Computed values

At the DFT-PBE level, TiNbN₂ [P4/mmm] (+1.5% biaxial strain in the (001) plane, other dimensions held) shows a mean distance to the closest neighbouring atom of 2.161 Å, a minimum distance from Ti to its nearest neighbors of 2.161 Å and a maximum distance from Ti to its first-shell neighbors of 2.206 Å.
At the DFT (LDA) level, Sc₂O₂Se [I4̄m2] shows a hole effective mass (harmonic mean over directions) of 1.319 mₑ, a Hill shear modulus of 29.20 GPa, a Hill-averaged Young's modulus of 81.60 GPa, a C11 of 172.8 GPa and a C12 of 150.7 GPa.